{"formula": "monoclinic Mg3PCl3", "sg": "Pm", "xc": "PET-OMat-S (machine-learned potential)", "VRH shear modulus G [GPa]": 7.35, "E_VRH [GPa]": 19.46, "isotropic Poisson ratio (VRH)": 0.323, "polycrystalline longitudinal elastic wave velocity vl [km s⁻¹]": 3.989, "shear sound speed (polycrystalline) [km s⁻¹]": 2.039, "Debye temperature from elastic wave velocities [K]": 223.4}
{"formula": "orthorhombic TaLaN2O", "sg": "Pmc21", "xc": "DFT-r2SCAN", "volume [Å^3/atom]": 13}